| Formula | Case | Theory | Remark | Result |
|---|---|---|---|---|
| gaseous Zr(NH2)(NMe2)2⁺ | singlet, cation of: amidobis(dimethylamido)zirconium | ωB97X-D3(BJ) | - | zero-point energy 5.178 eV |
| hydrogen-terminated Ge(111) surface | reaction BCl3(g) + H* → BCl2* + HCl(g) (exchange with a surface group; the two bonds swap partners) at a surface Ge atom, A = 1.25 nm² per surface cell | r2SCAN+rVV10 | - | B-Ge distance at the transition state (a bond that the reaction forms) 2.26 Å; Cl-H distance at the transition state (a bond that the reaction forms) 1.61 Å; Ge-H distance at the transition state (a bond that the reaction breaks) 1.94 Å; B-Cl distance at the transition state (a bond that the reaction breaks) 2.38 Å; lower bound on the transition state's imaginary frequency 639 cm-1 |
| the reaction OOH* → OH* + O* on Ru(0001) | - | harmonic transition-state theory on optB88-vdW//rev-vdW-DF2 | the same calculation in rev-vdW-DF2 missed its lab check on barriers; the path may not begin at the reactant's pose; no saddle was found on the path | log10 of the backward rate constant in s⁻¹ (300 °C, per site at unit coverages) -17.6 |
| Al(C2H5)3F(a) → Al(C2H5)2F(a) + C2H5(a) at the Al-terminated Al3Ta(110) surface | - | r2SCAN+rVV10//rev-vdW-DF2 | this method puts whole depositions too far uphill | reaction energy (each species adsorbed separately) -0.53 eV |